Calculated properties

Compound; Space group; Theory; Result
tetragonal Ca2Rh4GeP3; P-4m2; r2SCAN; "4d orbital population per Rh atom (occupied states) 8.4; occupied Rh 4d band center relative to the Fermi level -3.32 eV; 4s orbital population per Ge atom (occupied states) 1.4; occupied Ge 4s band center relative to the Fermi level -9.42 eV; 4p orbital population per Ge atom (occupied states) 2.8; occupied Ge 4p band center relative to the Fermi level -3.98 eV"
hexagonal ZrRuP; -; r2SCAN; "real part of the relative permittivity at 633 nm 13; dielectric loss factor ε″ at 633 nm wavelength 20"
Y2RuGa3; R-3m; r2SCAN; bulk modulus 109 GPa
orthorhombic Cs2RbAsO4; Imm2; HSE06; "computed E_g^dir 4.74 eV; computed SOC-corrected band gap 4.73 eV"